According to DFT (PBEsol), wurtzite CdSe in No. 186 (+4.5% shear strain between [11-20] and [0001]) has an electron band mass of 0.05 m_0. As measured, unstrained CdSe (P63mc) has an electron mass of 0.13 m_e (mean value).
At the r2SCAN+D3(BJ) level, SbCl₅ in No. 14 shows an electron band mass of 1.07 m_0.
At the r2SCAN meta-GGA level, KLaZr₂O₆ in No. 123 shows an electron band mass of 0.60 m_0.
According to r2SCAN+rVV10, MoSeTe in No. 8 (-1% biaxial strain in the (100) plane) (remark: doubtful) has an electron band mass of 0.59 m_0.